First-principles data

Within rev-vdW-DF2, adsorbed Mo(PF3)6 on Mo(110) with preadsorbed I at 3.4 atoms/nm² (1.75 nm² cell) (remark: this method missed its lab check on clean surfaces; a ligand is bound by another atom than usual; it binds differently on the clean surface) is found to have a coverage-induced change in adsorption energy from the clean surface (positive if weaker) of -0.32 eV.

Within RPBE//rev-vdW-DF2, single O atom adsorbed on Ru(0001) with 1.3 preadsorbed hexafluoroacetylacetonate ligands per nm² (1.59 nm² cell, hfac: hexafluoroacetylacetonate) (remark: the same calculation in rev-vdW-DF2 missed its lab check on clean surfaces; the clean surface's cell may differ in width) is found to have a coverage-induced change in adsorption energy from the clean surface (positive if weaker) of -0.07 eV.